Simulation summary

Calculations on a two-dimensional structure of zirconium disulfide (ZrS$_{2}$) with LDA yield an ionization potential of 6.50 eV.
With PBE0@PBE, we obtain for a two-dimensional structure of WMoO$_{6}$ (+2% biaxial strain in its plane) (remark: doubtful) an ionization potential of 10.41 eV.